Computed values

PBEsol gives AuBr₆CuRb₂ (I4/mmm) a conduction-band effective mass of 0.21 m₀.
PBEsol gives Zn5Se3Te2 (R3m) a conduction-band effective mass of 0.08 m₀.
r²SCAN gives AgAuCu₂Ga₄O₈ (C2/m) a conduction-band effective mass of 0.55 m₀.
LDA gives CaInClBr2 (Cmcm) (remark: doubtful) a conduction-band effective mass of 0.51 m₀.